Calculated properties

A neutral Ge vacancy in beta-MoGe2 [I4/mmm] (27-atom cell) was studied in PBE, where its density of states N(E) averaged over approximately E_F ± 0.4 eV equals 0.439 states/eV per atom.